Computed values

- KAlH4 in Pnma: r2SCAN meta-GGA mean energy to give off all its H2 0.80 eV per molecule, mass that it can give off as H2 5.75 %
- K2Mg3H8 in C2/m: r2SCAN meta-GGA mean energy to give off all its H2 1.10 eV per molecule, mass that it can give off as H2 5.07 %
- alpha-AlH₄Na: r2SCAN+rVV10 mean energy to give off all its H2 0.66 eV per molecule
- Cs₂H₆Pd in Fm-3m: r2SCAN meta-GGA mean energy to give off all its H2 0.84 eV per molecule, mass that it can give off as H2 1.60 %
- cubic perovskite H₃KMg: r2SCAN meta-GGA mean energy to give off all its H2 1.20 eV per molecule, mass that it can give off as H2 4.55 %